Relaxed structures from a DFT study of these cases:
- an N dangling bond (backed by three Ga) with S in place of the N near the interface of HfO2 on GaN(0001)
- an N dangling bond (backed by three Ga) near the interface of HfO2 on GaN(0001)

They can include metastable forms and reference structures, such as a clean host or a free molecule. Learned potentials proposed many of the starting structures, and made any amorphous part.

A periodic cell (Ga75H3Hf36N74O73S), relaxed in r2SCAN:
262
Lattice="11.4785 0 0 -0.4415 11.47 0 0.3635 -0.1144 23.3649" pbc="T T T"
N 6.715 0.404 0.086
N 8.966 2.544 0.075
N 5.782 3.308 0.088
N 2.6 3.952 0.109
N 11.056 4.701 0.138
N 4.855 6.388 0.122
N 1.831 7.016 0.12
N 10.279 7.881 0.086
N 0.999 10.25 0.102
N 0.57 1.575 0.167
N 6.985 8.666 0.203
N 4.156 9.344 0.23
N 9.34 10.89 0.325
N 3.662 0.952 0.376
Ga 4.4 4.545 0.708
Ga 0.573 8.435 0.69
Ga 8.819 9.051 0.726
Ga 8.492 0.796 0.773
Ga 10.739 2.901 0.796
Ga 7.538 3.616 0.842
Ga 1.321 5.243 0.802
Ga 10.009 6.118 0.843
Ga 2.789 10.583 0.775
Ga 5.38 1.582 0.887
Ga 2.248 2.184 0.89
Ga 3.531 7.604 0.886
Ga 5.829 10.09 0.853
Ga 6.503 6.963 0.973
Ga -0.335 11.374 0.984
N 4.458 4.554 2.718
N 0.521 8.378 2.704
N 8.887 9.113 2.726
N 8.474 0.737 2.751
N 5.38 1.516 2.819
N 2.273 2.241 2.83
N 10.684 2.986 2.781
N 7.582 3.773 2.786
N 1.376 5.303 2.767
N 9.802 6.087 2.779
N 3.58 7.606 2.82
N 5.828 9.959 2.809
N 2.729 10.65 2.768
N 6.667 6.844 2.852
N -0.37 11.399 2.881
Ga 6.719 0.255 3.44
Ga 3.608 0.96 3.416
Ga 8.923 2.501 3.425
Ga 5.793 3.31 3.413
Ga 2.709 4.04 3.405
Ga 11.104 4.775 3.417
Ga 8.033 5.567 3.403
Ga 4.883 6.312 3.437
Ga 1.802 7.092 3.407
Ga 10.235 7.885 3.391
Ga 7.139 8.658 3.427
Ga 4.058 9.403 3.412
Ga 0.984 10.124 3.431
Ga 9.315 10.893 3.414
Ga 0.509 1.733 3.462
N 6.709 0.224 5.381
N 3.605 0.974 5.367
N 0.502 1.746 5.404
N 8.91 2.507 5.384
N 5.808 3.294 5.362
N 2.712 4.049 5.366
N 11.099 4.801 5.379
N 8.02 5.578 5.363
N 4.914 6.339 5.38
N 1.816 7.098 5.37
N 10.221 7.871 5.359
N 7.137 8.634 5.378
N 4.051 9.39 5.37
N 0.955 10.143 5.386
N 9.33 10.909 5.37
Ga 8.469 0.72 6.025
Ga 5.376 1.494 5.979
Ga 2.28 2.254 5.989
Ga 10.667 3.026 6.042
Ga 7.583 3.791 5.994
Ga 4.478 4.558 6
Ga 1.383 5.317 6.014
Ga 9.784 6.089 6.011
Ga 6.686 6.853 6.008
Ga 3.585 7.614 6.007
Ga 0.498 8.367 6.028
Ga 8.898 9.135 6.032
Ga 5.812 9.906 6.01
Ga 2.724 10.659 6.004
Ga 11.097 11.422 6.004
N 5.387 1.481 7.917
N 2.28 2.258 7.933
N 7.59 3.787 7.947
N 4.49 4.561 7.94
N 2.717 10.664 7.95
N 11.536 -0.028 7.958
N 8.47 0.71 7.976
N 10.674 3.036 8.014
N 1.382 5.321 7.982
N 9.778 6.09 7.976
N 6.68 6.862 7.97
N 3.58 7.614 7.968
N 0.486 8.37 7.985
N 8.896 9.144 7.989
N 5.805 9.9 7.958
Ga 3.62 0.989 8.542
Ga 5.81 3.263 8.536
Ga 6.694 0.205 8.595
Ga 0.534 1.739 8.605
Ga 8.894 2.492 8.59
Ga 2.729 4.037 8.555
Ga 11.096 4.836 8.647
Ga 8.004 5.582 8.589
Ga 4.908 6.345 8.599
Ga 1.82 7.109 8.617
Ga 7.128 8.651 8.642
Ga 4.045 9.398 8.601
Ga 0.94 10.171 8.573
Ga 10.195 7.868 8.656
Ga 9.355 10.916 8.654
N 6.7 0.195 10.539
N 3.642 0.998 10.463
N 5.815 3.248 10.46
N 2.764 4.028 10.49
N 7.978 5.577 10.538
N 0.931 10.188 10.507
N 0.564 1.755 10.579
N 8.892 2.473 10.559
N 4.879 6.349 10.564
N 1.796 7.108 10.6
N 10.182 7.868 10.616
N 7.115 8.674 10.594
N 4.029 9.408 10.555
N 9.375 10.925 10.618
N 11.104 4.849 10.661
Ga 2.37 2.257 11.133
Ga 10.671 3.02 11.083
Ga 7.548 3.772 11.058
Ga 4.529 4.521 11.124
Ga 1.47 5.269 11.149
Ga 6.668 6.888 11.145
Ga 0.464 8.44 11.13
Ga 2.705 10.709 11.087
Ga 8.44 0.662 11.186
Ga 5.394 1.486 11.16
Ga 3.565 7.649 11.196
Ga 11.577 -0.029 11.268
Ga 9.697 6.109 11.312
Ga 5.768 9.936 11.279
Ga 8.876 9.15 11.36
O 10.592 2.805 12.934
O 7.516 3.666 12.923
O 4.824 4.231 12.946
H 8.855 9.234 12.91
O 2.488 11.031 12.863
O 5.358 1.29 12.962
O 2.507 2.383 13.023
O 2.08 5.264 12.953
O 6.412 6.907 12.984
O 0.618 8.626 13.002
O 0.321 0.085 13.138
O 8.299 0.611 13.108
O 9.227 6.217 13.083
O 3.387 7.871 13.077
O 5.622 9.934 13.135
Hf 8.814 2.468 13.924
Hf 1.538 7.047 13.892
Hf 0.696 1.941 13.989
Hf 6.472 5.114 14.079
Hf 3.907 0.839 14.159
Hf 5.138 8.047 14.181
Hf 3.377 4.358 14.347
Hf 1.221 10.198 14.342
O 4.72 6.044 14.612
O 11.442 5.982 14.672
Hf 6.871 11.094 14.65
Hf 9.437 6.185 15.022
O 6.822 9.008 14.964
O 8.936 4.109 15.069
O 1.867 0.813 15.161
O 1.502 3.418 15.199
O 3.077 10.454 15.156
O 10.46 1.855 15.372
O 2.428 5.917 15.431
O 5.547 0.416 15.534
O 7.744 1.704 15.529
O 3.978 2.55 15.452
O 1.463 8.279 15.476
O 7.44 6.335 15.574
O 6.028 4.113 15.762
O 11.327 10.162 15.81
O 8.554 10.729 15.861
O 4.296 8.392 16.107
O 9.691 7.942 16.234
Hf 0.705 4.949 16.324
Hf 7.837 8.856 16.641
Hf 10.717 0.189 16.67
Hf 5.993 2.245 16.691
Hf 4.187 10.411 16.838
Hf 9.37 3.153 16.933
O 10.005 5.254 16.857
Hf 2.511 2.23 17.038
Hf 2.983 7.151 16.994
O 6.239 10.219 17.09
Hf -0.008 8.602 17.204
O 4.64 5.855 17.301
O 2.414 4.362 17.395
Hf 6.662 5.475 17.402
O 0.728 6.598 17.509
O 0.852 1.183 17.561
O 7.534 3.479 17.58
O 11.424 3.571 17.578
O 3.557 0.537 17.682
O 6.849 7.533 17.878
O 2.04 8.928 17.852
O 9.803 1.435 18.049
O 4.423 2.866 18.084
O 10.618 10.23 18.201
O 6.108 0.967 18.346
O 8.175 9.598 18.65
Hf 3.812 4.761 18.819
Hf 10.427 5.684 18.847
O 8.44 5.874 18.821
O 4.428 9.835 18.818
O 3.112 6.781 19.061
O 10.502 7.715 19.086
Hf 6.363 10.629 19.132
Hf 11.534 2.263 19.182
O 5.877 4.843 19.224
O 2.195 2.631 19.321
Hf 4.273 1.218 19.608
O 10.048 3.733 19.566
Hf 7.837 7.641 19.685
Hf 2.844 8.971 19.695
Hf 9.621 10.502 19.948
O 11.364 0.6 20.344
O 2.307 10.758 20.32
O 8.328 0.179 20.424
O 6.421 9.024 20.457
O 1.511 5.087 20.564
O 5.659 0.091 20.715
O 5.495 2.544 20.698
O 1.347 7.898 20.829
O 3.973 4.747 20.99
O 10.252 5.884 20.995
O 9.025 8.731 20.97
Hf 6.18 4.436 21.127
O 6.747 6.539 21.061
O 3.971 7.984 21.133
O 7.922 3.325 21.176
O 11.147 9.887 21.239
O 11.677 2.922 21.257
Hf 10.844 7.857 21.274
O 2.945 1.492 21.374
Hf 2.153 3.354 21.441
Hf 2.657 6.463 21.394
Hf 7.043 1.348 21.489
Hf 1.425 -0.035 21.619
Hf 9.936 3.933 21.601
Hf 5.755 8.084 22.031
H 3.984 0.94 22.722
H 9.813 10.772 22.678
S 8.361 5.506 23.268

A periodic cell (Ga75H3Hf36N74O73S, charge +1, net moment 1 μB), relaxed in r2SCAN:
262
Lattice="11.4785 0 0 -0.4415 11.47 0 0.3635 -0.1144 23.3649" pbc="T T T"
N 6.707 0.408 0.077
N 8.958 2.543 0.082
N 5.774 3.307 0.081
N 2.589 3.951 0.102
N 11.03 4.695 0.14
N 4.854 6.376 0.094
N 1.801 7.006 0.084
N 10.264 7.877 0.082
N 0.976 10.25 0.108
N 0.55 1.562 0.177
N 6.952 8.652 0.169
N 9.315 10.884 0.312
N 3.643 0.959 0.386
N 4.079 9.361 0.371
Ga 4.389 4.531 0.701
Ga 0.557 8.428 0.689
Ga 8.808 9.044 0.71
Ga 8.488 0.804 0.776
Ga 10.729 2.896 0.81
Ga 7.527 3.615 0.845
Ga 1.298 5.237 0.781
Ga 9.991 6.115 0.848
Ga 5.868 10.116 0.799
Ga 5.364 1.59 0.881
Ga 2.223 2.197 0.891
Ga 3.487 7.524 0.852
Ga 2.693 10.647 0.859
Ga 6.482 6.949 0.983
Ga -0.369 11.369 0.988
N 8.452 0.735 2.746
N 4.441 4.556 2.709
N 0.502 8.381 2.698
N 8.86 9.113 2.708
N 5.36 1.52 2.811
N 2.252 2.246 2.828
N 10.667 2.986 2.785
N 7.565 3.774 2.784
N 1.358 5.307 2.75
N 9.785 6.088 2.777
N 3.564 7.608 2.786
N 5.79 9.954 2.755
N 2.698 10.661 2.807
N 6.648 6.845 2.851
N 11.083 11.398 2.883
Ga 6.694 0.258 3.426
Ga 3.59 0.982 3.432
Ga 8.905 2.501 3.428
Ga 5.778 3.314 3.413
Ga 2.69 4.046 3.403
Ga 11.089 4.777 3.417
Ga 8.018 5.565 3.406
Ga 4.864 6.31 3.436
Ga 1.779 7.092 3.401
Ga 10.213 7.885 3.389
Ga 7.117 8.657 3.417
Ga 4.032 9.399 3.416
Ga 9.291 10.892 3.416
Ga 0.491 1.733 3.469
Ga 0.945 10.121 3.451
N 6.69 0.221 5.364
N 3.59 0.981 5.372
N 0.488 1.748 5.405
N 8.894 2.509 5.382
N 5.793 3.297 5.358
N 2.697 4.054 5.36
N 11.085 4.805 5.375
N 8.004 5.583 5.36
N 4.896 6.343 5.372
N 1.803 7.103 5.359
N 10.205 7.876 5.352
N 7.118 8.641 5.362
N 4.035 9.391 5.361
N 0.937 10.146 5.393
N 9.313 10.911 5.366
Ga 8.452 0.722 6.021
Ga 5.364 1.498 5.979
Ga 2.263 2.262 5.995
Ga 10.653 3.03 6.043
Ga 7.568 3.795 5.994
Ga 4.463 4.56 6
Ga 1.369 5.321 6.014
Ga 9.771 6.092 6.01
Ga 6.67 6.857 6.004
Ga 3.568 7.616 6.01
Ga 0.482 8.367 6.03
Ga 8.882 9.138 6.03
Ga 5.795 9.909 6.011
Ga 2.708 10.664 6.006
Ga 11.079 11.427 6.01
N 5.378 1.486 7.913
N 2.271 2.265 7.936
N 7.579 3.793 7.944
N 4.48 4.566 7.938
N 2.707 10.67 7.949
N 11.526 -0.023 7.958
N 8.459 0.714 7.97
N 10.665 3.041 8.011
N 1.374 5.328 7.978
N 9.769 6.096 7.972
N 6.668 6.868 7.962
N 3.569 7.62 7.965
N 0.477 8.374 7.984
N 8.884 9.148 7.983
N 5.793 9.904 7.952
Ga 3.611 0.996 8.543
Ga 5.801 3.269 8.535
Ga 6.684 0.21 8.592
Ga 0.524 1.744 8.607
Ga 8.886 2.498 8.586
Ga 2.72 4.044 8.559
Ga 11.088 4.842 8.646
Ga 7.995 5.589 8.584
Ga 4.898 6.35 8.598
Ga 1.81 7.114 8.62
Ga 7.118 8.656 8.639
Ga 4.034 9.403 8.601
Ga 0.93 10.176 8.575
Ga 10.186 7.874 8.655
Ga 9.345 10.92 8.65
N 6.694 0.201 10.533
N 3.639 1.008 10.464
N 5.809 3.254 10.459
N 2.758 4.038 10.494
N 7.973 5.585 10.531
N 0.926 10.196 10.509
N 0.56 1.762 10.579
N 8.89 2.481 10.555
N 4.874 6.355 10.563
N 1.791 7.116 10.603
N 10.178 7.877 10.613
N 7.109 8.679 10.589
N 4.022 9.415 10.552
N 9.372 10.93 10.613
N 11.101 4.856 10.657
Ga 7.544 3.781 11.049
Ga 2.365 2.266 11.133
Ga 10.668 3.028 11.08
Ga 4.524 4.528 11.125
Ga 6.664 6.894 11.141
Ga 0.459 8.447 11.134
Ga 2.7 10.717 11.085
Ga 8.437 0.669 11.17
Ga 5.393 1.492 11.161
Ga 1.464 5.279 11.156
Ga 3.561 7.656 11.194
Ga 11.571 -0.02 11.269
Ga 9.695 6.115 11.3
Ga 5.763 9.942 11.269
Ga 8.87 9.157 11.356
O 10.599 2.816 12.935
O 7.514 3.676 12.916
O 4.822 4.237 12.949
H 8.847 9.242 12.906
O 2.49 11.047 12.862
O 5.374 1.289 12.965
O 2.507 2.4 13.027
O 2.079 5.28 12.966
O 6.412 6.908 12.983
O 0.626 8.638 13.008
O 0.323 0.103 13.142
O 8.31 0.62 13.089
O 9.24 6.221 13.073
O 3.393 7.879 13.08
O 5.62 9.943 13.126
Hf 8.814 2.48 13.906
Hf 1.553 7.068 13.904
Hf 0.705 1.958 13.991
Hf 6.477 5.116 14.081
Hf 3.915 0.845 14.157
Hf 5.144 8.048 14.176
Hf 3.381 4.375 14.349
Hf 1.223 10.217 14.337
O 4.724 6.046 14.62
Hf 6.869 11.11 14.612
O 11.458 5.997 14.681
O 6.824 9.023 14.947
Hf 9.446 6.194 15.007
O 8.933 4.116 15.061
O 1.878 0.827 15.161
O 1.504 3.43 15.227
O 3.081 10.458 15.154
O 10.464 1.878 15.384
O 3.991 2.558 15.446
O 5.554 0.409 15.535
O 7.735 1.702 15.495
O 2.441 5.946 15.455
O 1.451 8.296 15.498
O 7.45 6.339 15.56
O 6.038 4.121 15.777
O -0.148 10.183 15.809
O 8.559 10.751 15.848
O 4.296 8.392 16.113
O 9.71 7.959 16.214
Hf 0.722 4.981 16.333
Hf 7.857 8.877 16.607
Hf 10.717 0.205 16.669
Hf 6.015 2.24 16.684
O 10.018 5.267 16.836
Hf 4.196 10.415 16.832
Hf 9.395 3.17 16.914
Hf 2.532 2.24 17.029
Hf 3.008 7.162 17.032
O 6.247 10.199 17.098
Hf 0.001 8.616 17.182
O 4.666 5.885 17.333
O 2.437 4.384 17.406
Hf 6.701 5.469 17.399
O 0.851 1.232 17.549
O 7.559 3.454 17.565
O 0.731 6.612 17.563
O 3.551 0.529 17.677
O 11.426 3.651 17.651
O 6.923 7.525 17.858
O 2.06 8.922 17.882
O 9.821 1.453 18.051
O 4.433 2.852 18.078
O 10.664 10.238 18.206
O 6.104 0.949 18.344
O 8.222 9.609 18.626
Hf 3.858 4.736 18.808
O 8.455 5.803 18.798
O 4.437 9.849 18.823
Hf 10.453 5.629 18.852
O 3.189 6.815 19.147
O 10.357 7.682 19.095
Hf 6.387 10.608 19.12
Hf 11.545 2.272 19.19
O 5.908 4.796 19.211
O 2.22 2.631 19.329
Hf 4.271 1.172 19.602
O 10.05 3.712 19.611
Hf 7.984 7.63 19.605
Hf 2.862 9.017 19.725
Hf 9.645 10.505 19.945
O 2.313 10.812 20.302
O 8.339 0.165 20.414
O 11.357 0.617 20.364
O 6.472 8.96 20.388
O 1.497 5.106 20.559
O 5.672 0.056 20.72
O 5.498 2.514 20.695
O 1.34 7.906 20.791
O 3.98 4.746 20.977
O 10.251 5.879 21.005
O 6.827 6.491 21.002
O 9.036 8.765 21.005
Hf 6.209 4.379 21.111
O 7.933 3.294 21.183
O 11.183 9.888 21.221
O 0.234 2.929 21.275
Hf 2.672 6.477 21.324
Hf 10.844 7.857 21.277
O 3.976 8.118 21.291
O 2.95 1.495 21.399
Hf 2.187 3.366 21.416
Hf 7.054 1.322 21.472
Hf 1.415 -0.004 21.625
Hf 9.961 3.928 21.629
Hf 5.88 7.961 21.936
H 3.95 0.936 22.73
H 9.788 10.776 22.666
S 8.344 5.505 23.271

A periodic cell (Ga75H3Hf36N74O73S, charge +2), relaxed in r2SCAN:
262
Lattice="11.4785 0 0 -0.4415 11.47 0 0.3635 -0.1144 23.3649" pbc="T T T"
N 6.712 0.408 0.086
N 8.966 2.547 0.095
N 5.777 3.315 0.104
N 2.596 3.953 0.107
N 4.854 6.385 0.121
N 1.829 7.017 0.1
N 10.277 7.882 0.089
N 1.003 10.255 0.106
N 0.557 1.567 0.186
N 11.048 4.702 0.156
N 6.973 8.663 0.199
N 4.154 9.345 0.235
N 9.33 10.887 0.322
N 3.658 0.953 0.376
Ga 4.39 4.552 0.706
Ga 0.568 8.436 0.683
Ga 8.811 9.049 0.718
Ga 8.487 0.801 0.776
Ga 10.732 2.907 0.816
Ga 7.532 3.622 0.849
Ga 1.318 5.252 0.79
Ga 5.829 10.1 0.836
Ga 2.782 10.591 0.788
Ga 5.374 1.59 0.884
Ga 2.243 2.193 0.879
Ga 10.002 6.127 0.851
Ga 3.52 7.602 0.864
Ga 6.493 6.965 0.973
Ga -0.352 11.361 0.981
N 4.451 4.558 2.717
N 0.516 8.381 2.7
N 8.881 9.115 2.722
N 8.469 0.738 2.753
N 5.375 1.52 2.818
N 2.267 2.243 2.822
N 10.681 2.987 2.793
N 7.578 3.776 2.792
N 1.372 5.308 2.76
N 9.799 6.09 2.784
N 3.574 7.609 2.804
N 5.824 9.963 2.795
N 2.725 10.653 2.774
N 6.662 6.848 2.853
N -0.378 11.398 2.878
Ga 6.714 0.256 3.44
Ga 3.607 0.962 3.417
Ga 8.918 2.501 3.432
Ga 5.79 3.313 3.414
Ga 2.704 4.04 3.404
Ga 11.104 4.778 3.421
Ga 8.028 5.569 3.407
Ga 4.879 6.314 3.433
Ga 1.8 7.093 3.405
Ga 10.232 7.887 3.394
Ga 7.135 8.658 3.425
Ga 4.059 9.399 3.408
Ga 0.982 10.121 3.432
Ga 9.309 10.892 3.418
Ga 0.51 1.729 3.465
N 6.702 0.229 5.378
N 3.599 0.981 5.363
N 0.497 1.749 5.402
N 8.903 2.511 5.386
N 5.801 3.3 5.36
N 2.704 4.054 5.361
N 11.093 4.806 5.378
N 8.013 5.585 5.364
N 4.906 6.346 5.373
N 1.81 7.104 5.365
N 10.214 7.877 5.358
N 7.13 8.641 5.373
N 4.045 9.394 5.362
N 0.949 10.148 5.382
N 9.323 10.914 5.37
Ga 8.461 0.726 6.03
Ga 5.369 1.503 5.981
Ga 2.271 2.262 5.993
Ga 10.66 3.033 6.047
Ga 7.575 3.798 5.998
Ga 4.469 4.565 6
Ga 1.375 5.324 6.018
Ga 9.777 6.095 6.015
Ga 6.677 6.86 6.009
Ga 3.576 7.621 6.009
Ga 0.489 8.372 6.03
Ga 8.89 9.142 6.037
Ga 5.804 9.914 6.012
Ga 2.717 10.667 6.003
Ga 11.089 11.428 6.01
N 5.383 1.486 7.913
N 2.276 2.263 7.931
N 7.585 3.792 7.944
N 4.484 4.566 7.935
N 2.712 10.668 7.944
N 11.532 -0.024 7.957
N 8.466 0.714 7.975
N 10.671 3.04 8.011
N 1.378 5.326 7.978
N 9.774 6.095 7.974
N 6.673 6.868 7.965
N 3.574 7.619 7.963
N 0.482 8.375 7.981
N 8.89 9.149 7.988
N 5.8 9.905 7.955
Ga 3.617 0.992 8.545
Ga 5.807 3.268 8.537
Ga 6.691 0.208 8.599
Ga 0.531 1.742 8.613
Ga 8.892 2.497 8.595
Ga 2.726 4.041 8.56
Ga 8.001 5.587 8.591
Ga 4.904 6.348 8.603
Ga 1.816 7.111 8.622
Ga 7.124 8.654 8.647
Ga 4.042 9.4 8.605
Ga 0.937 10.173 8.578
Ga 11.094 4.84 8.652
Ga 10.193 7.871 8.66
Ga 9.352 10.92 8.662
N 6.696 0.199 10.536
N 3.638 1.005 10.46
N 5.81 3.254 10.455
N 2.76 4.033 10.489
N 7.972 5.584 10.532
N 0.926 10.194 10.505
N 0.56 1.76 10.577
N 8.889 2.478 10.556
N 4.874 6.355 10.56
N 1.791 7.114 10.595
N 10.177 7.875 10.613
N 7.111 8.679 10.593
N 4.024 9.413 10.551
N 9.372 10.93 10.618
N 11.1 4.855 10.656
Ga 2.365 2.264 11.14
Ga 10.667 3.027 11.087
Ga 7.543 3.779 11.058
Ga 4.521 4.529 11.13
Ga 6.662 6.893 11.15
Ga 0.458 8.447 11.136
Ga 2.7 10.717 11.09
Ga 8.435 0.669 11.192
Ga 5.389 1.496 11.162
Ga 1.464 5.275 11.155
Ga 3.558 7.654 11.202
Ga 11.572 -0.021 11.277
Ga 9.691 6.114 11.311
Ga 5.761 9.944 11.284
Ga 8.871 9.157 11.368
O 10.592 2.809 12.933
O 7.511 3.666 12.916
O 4.824 4.235 12.944
H 8.851 9.239 12.914
O 2.482 11.044 12.859
O 5.359 1.3 12.957
O 2.502 2.396 13.023
O 2.078 5.272 12.951
O 6.407 6.905 12.982
O 0.617 8.633 13.001
O 0.318 0.093 13.141
O 8.297 0.616 13.103
O 9.22 6.223 13.075
O 3.386 7.875 13.076
O 5.611 9.943 13.132
Hf 8.812 2.474 13.92
Hf 1.536 7.054 13.896
Hf 0.695 1.949 13.996
Hf 6.481 5.111 14.083
Hf 3.909 0.841 14.159
Hf 5.137 8.049 14.181
Hf 3.373 4.362 14.346
Hf 1.22 10.205 14.343
O 4.718 6.039 14.609
O 11.441 5.986 14.669
Hf 6.874 11.102 14.652
O 6.824 9.016 14.949
Hf 9.436 6.196 15.014
O 8.912 4.12 15.059
O 3.081 10.452 15.146
O 1.878 0.821 15.159
O 1.496 3.423 15.209
O 10.459 1.871 15.376
O 3.983 2.557 15.441
O 2.427 5.926 15.435
O 5.547 0.419 15.532
O 7.746 1.704 15.524
O 1.454 8.285 15.481
O 7.437 6.352 15.568
O 6.033 4.118 15.769
O -0.148 10.177 15.812
O 8.558 10.735 15.859
O 4.296 8.39 16.103
O 9.697 7.952 16.222
Hf 0.704 4.963 16.325
Hf 7.839 8.853 16.626
Hf 10.708 0.194 16.672
Hf 6.002 2.246 16.689
O 9.992 5.264 16.842
Hf 4.188 10.411 16.828
Hf 9.37 3.161 16.919
Hf 2.523 2.228 17.021
Hf 2.984 7.157 17
O 6.243 10.218 17.079
Hf -0.012 8.608 17.193
O 4.65 5.872 17.303
O 2.418 4.358 17.39
Hf 6.682 5.477 17.397
O 0.844 1.222 17.549
O 0.72 6.606 17.523
O 7.54 3.469 17.577
O 11.405 3.63 17.629
O 3.552 0.529 17.676
O 2.047 8.928 17.849
O 6.874 7.531 17.879
O 9.809 1.449 18.05
O 4.424 2.856 18.075
O 10.636 10.236 18.204
O 6.103 0.962 18.347
O 8.192 9.6 18.637
Hf 3.831 4.751 18.792
Hf 10.433 5.65 18.845
O 8.439 5.838 18.817
O 4.435 9.835 18.81
O 3.111 6.776 19.078
O 10.434 7.694 19.093
Hf 6.372 10.619 19.115
Hf 11.533 2.267 19.182
O 5.887 4.825 19.21
O 2.205 2.636 19.333
Hf 4.272 1.195 19.598
O 10.044 3.718 19.603
Hf 7.891 7.631 19.662
Hf 2.846 8.992 19.688
Hf 9.624 10.503 19.944
O 11.364 0.604 20.344
O 2.308 10.787 20.292
O 8.331 0.178 20.413
O 6.443 9.01 20.431
O 1.46 5.097 20.565
O 5.66 0.076 20.712
O 5.491 2.535 20.7
O 1.336 7.915 20.803
O 3.955 4.748 20.966
O 10.235 5.881 21.006
O 6.766 6.53 21.049
O 9.024 8.75 20.989
Hf 6.189 4.422 21.103
O 3.967 8.01 21.142
O 7.92 3.317 21.195
O 11.155 9.889 21.24
O 0.216 2.91 21.286
Hf 2.643 6.467 21.332
Hf 10.837 7.855 21.258
O 2.944 1.488 21.395
Hf 2.172 3.361 21.398
Hf 7.042 1.334 21.467
Hf 1.423 -0.025 21.598
Hf 9.944 3.933 21.609
Hf 5.773 8.065 21.983
H 3.976 0.936 22.719
H 9.803 10.769 22.675
S 8.358 5.509 23.278
